## Sr2Mn2CuAs2O2 [I-4m2]
r2SCAN results
electric field gradient (EFG) V_zz at strontium nuclei: -0.21 ×10²¹ V/m²
EFG asymmetry parameter η at the Sr site: 0.55
magnitude of the Sr quadrupole coupling constant: 1.58 MHz
max. NQR freq. (Sr): 0.256 MHz
electric field gradient (EFG) V_zz at copper nuclei: 1.04 ×10²¹ V/m²
EFG asymmetry parameter η at the Cu site: 0.00

## AgSeO4 [P-1, triclinic]
r2SCAN results
E_above_hull: 28 meV/atom
cohesive energy (E_coh): 3.26 eV atom⁻¹
D_calc: 4.54 g/cc

## Sn2Co3Y [P6/mmm, hexagonal]
r2SCAN results
largest on-site spin moment (sphere-integrated): 1.42 Bohr magnetons

## RhRuYP2 [I-4m2, tetragonal]
r2SCAN results
ratio of absorption cross-section to particle volume for a small sphere suspended in water at wavelengths of 400 to 700 nm: 17 μm²/μm³
ratio of absorption cross-section to particle volume for a small sphere suspended in water at wavelengths of 700 to 1350 nm: 5.0 μm²/μm³